Calculated properties

PBE0-D3(BJ)/SMD//B3LYP-D4 with no outer waters predicts that the reaction [Ga(H2O)6]³⁺ + C6H12NO4⁻ ⇌ [Ga(C6H12NO4)(H2O)2]²⁺ + 4 H2O in aqueous solution (ligand, in any protonation state: bicinate) (remark: the same calculation in ωB97M-V/SMD missed its lab check; the method's mean absolute error on like measurements is 10.0 log units) has a log stability constant (log₁₀ K) at 25 °C of 24.7.

PBEsol ΔSCF on r2SCAN+rVV10 geometries predicts that a surface Zr atom (bonded to 6 O, and to N of the adsorbate; 1.5 Å below the adsorbate-free surface's top heavy atom) beside intact adsorbed NMe3 on hydroxylated monoclinic ZrO2(-111), with 4.5 bridging OH per nm² (coverage 0.75 per nm²) (remark: its lab check passed, but had no case like this; its calibration, in a metal, may not carry over; less sure for a transition metal in a compound) has a Zr 3d5/2 binding energy (referenced to the vacuum level of the adsorbate-free surface, calibrated to one measured line) of 185.59 eV.

r²SCAN predicts that non-polar orthorhombic (Pbcn) HfO2 with La on 6.25% of the cation sites and compensating vacancies on 1.56% of the O sites (clamped to the polar phase's (001) plane at -3% biaxial strain, in its own lowest orientation, one quasi-random Hf30La2O63 cell) (remark: not checked against measurements) has a ΔE vs. polar Pca21 film of -23.6 meV per formula unit.

RPBE//rev-vdW-DF2 predicts that the reaction Mo((CH3)3CN)2(N(CH3)2)2* → Mo((CH3)3CN)2(CH3NCH2)(N(CH3)2)* + H* on Mo(110) precovered with 14.3 Zn per nm² (1.75 nm² cell) (remark: the reactant is unbound in this method, so this means little) has an activation energy from the adsorbed reactant of 1.35 eV.

r2SCAN+rVV10 predicts that Si2H6 adsorbed on the clean Pd(111) surface (coverage 0.95 per nm², reacted: split into 2 × SiH (on Pd) and 4 × H (on Pd), 4 Si-H and 1 Si-Si bonds opened) (remark: this method missed its lab check) has a ΔE_ads, reactive, from the gas phase (exothermic < 0) of -5.93 eV.

PBEsol on HSE06 geometries gives substitutional gold adjacent to substitutional tellurium (Au_{Si}–Te_{Si}) in elemental silicon (Si) (charge 0, spin 1/2, about Cs symmetry, nucleus: Te with 3 Si at 2.56 to 2.57 Å and 1 Au at 2.75 Å, part of the defect, 2.75 Å from the atom with the most spin) (remark: the isotropic part lacks core polarization; in a test radical the isotropic part was over 25% off the all-electron value) a ¹²⁵Te isotropic hyperfine coupling constant A_iso of 54.2 MHz and an anisotropic ¹²⁵Te hyperfine constant b (A∥ = a + 2b) of 3.19 MHz.

optB88-vdW//rev-vdW-DF2 predicts that CH3OH* dissociating to CH3O* + H* on Rh(111) at 2.5 Me-amd/nm² (1.57 nm² cell, Me-amd: N,N'-dimethylacetamidinate) (remark: the same calculation in rev-vdW-DF2 missed its lab check on clean surfaces' barriers; it binds differently on the clean surface; the clean surface's cell may differ in width) has a ΔETS relative to the clean surface (gas-phase reference for both) of -0.19 eV.

PBE0-D3(BJ)//ωB97X-D3(BJ) gives the reactant complex of the gas-phase ligand exchange Ni(acac)2 + Al(CH3)2Cl → Ni(acac)Cl + Al(acac)(CH3)2 (triplet; acac: acetylacetonate) (remark: not checked against measurements; a ground state's spin is unsure) a relative enthalpy ΔH at 298 K (isolated reactants taken as zero) of -123.6 kJ mol⁻¹.

HSE06-D3(BJ)//r2SCAN+rVV10 predicts that the ligand transfer F* + AlCl(CH3)2 → Cl* + AlF(CH3)2, which hands Cl to a top La atom (originally bonded to 9 F; already with 1 Cl in place of as many F) on (0001) surface of LaF3 (1.33 nm² cell) (remark: not checked against measurements) has a reactant adsorption energy before reaction (negative means binding) of -1.96 eV.

r2SCAN with a full core hole gives an O atom (neighbours In at 2.07 Å (which has 5 O), In at 2.09 Å (5 O), In at 2.12 Å (5 O)) in non-crystalline In-Zn oxide of metal composition In:Zn = 5:1 (defect-free, quenched sample 7, 1 eV broadening, energy scale calibrated to ZnO's measured peak) (remark: not checked against measurements; a learned potential made the glass) an absolute height of the 1st of 3 peaks in the oxygen K-edge absorption spectrum of 0.75 Mb, a peak absorption cross section at the oxygen K edge (2nd peak out of 3) of 0.85 Mb and a photoabsorption cross-section σ at the 3rd of 3 O K-edge peaks of 0.95 Mb.

CCSD(T)//ωB97X-D3(BJ) predicts that the gas-phase dissociative ionization e⁻ + Mg(NH2)(NEt2) → Mg(NH2)⁺ + NEt2 + 2 e⁻ (remark: not checked against measurements) has a thermochemical threshold Eth(0 K) of 10.22 eV.

DD-r2SCAN gives P on Si's site next to interstitial H in alpha-quartz SiO2 [P3221] (net spin 0 μB at charge 0 and 1 μB at charge -1) (remark: one charge is never the lowest (negative U); one vibration describes it poorly; from an extrapolated curve; such values missed their lab check) a S (q = -1, from the q = 0 geometry) of 110.